Calculated properties

At the RPBE on rescaled rev-vdW-DF2 geometries level, interstitial fluorine just below the molybdenum (100) surface (weakest-bound F at 10.1 atoms/nm² (8/cell), most stable subsurface site at depth ≤ 2.15 Å, others still adsorbed) (remark: the same calculation in rev-vdW-DF2 missed its lab check on pure metals) shows a relative energy (on-surface fluorine taken as zero) of 4.31 eV.
According to rev-vdW-DF2, subsurface interstitial F under the Al/Co-terminated CoAl(110) surface (the most weakly bound atom of an adsorbed layer of 10.3 F atoms/nm² (7 per cell), with the others left on the surface, most stable site 2.15 to 4.3 Å deep) (remark: this method missed its lab check on pure metals; reference state: magnetic, but relaxed without spin; reference state: metastable, as a structure with another adatom moved lies lower) has a relative energy (on-surface fluorine taken as zero) of 3.88 eV.